Au2Ga2Sb (P-3m1); DFT (r2SCAN); formation energy from the elements: 0.01 eV/atom
Ti2FeIrSb2 (R3m); DFT (r2SCAN); Wulff shape elongation: 1; ECS flatness: 1.05; largest {hkl} Wulff area fraction: 17.6 %; average surface energy γ$_{avg}$ of the Wulff particle: 1.64 J/m2; formation energy at a particle size of 5 nm: -0.386 eV/atom; sphericity of the Wulff shape: 0.96
Nb5ZnSb2 (I4/mcm); DFT (r2SCAN); formation energy from the elements: -0.29 eV/atom
Eu$_{2}$Ni$_{2}$Hg (Cmmm), (010) facet; RPBE; RPBE-calculated hydrogen adsorption energy ΔE_H*: -0.489 eV; E$_{ads}$ of CO (RPBE): -1.64 eV; ΔE(*H) − ΔE(*CO) (GGA-RPBE): 1.15 eV